Simulation summary

* hcp Ru(0001) / L12 Zr3Al(111) junction, written bottom/top, 16:3 surface unit cells matched, mismatch strain up to 0.4%, each crystal twisted by 30° from the previous one (close-packed rows): PBEsol + Landauer transport (remark: the same calculation in r2SCAN missed its lab check on sharp joins of pure metals; an idealized interface) area-specific resistance 1.72 fΩ m², mean electron reflection probability for incidence from the lower Ru 80.4 %, ⟨R⟩ from the top Zr$_{3}$Al side 32.8 %, G/A (Landauer) 0.3296 ×10¹⁵ S/m²